DFT results

1. Bi (C2/m): r²SCAN+rVV10 C44 5.2 GPa, C55 14.4 GPa, C66 6.4 GPa, C15 8.7 GPa, C25 -10.7 GPa, C35 -22.6 GPa